DFT results

DFT-r2SCAN gives Al2Th in No. 191 a magnetic moment of 0.0 Bohr magnetons per atom.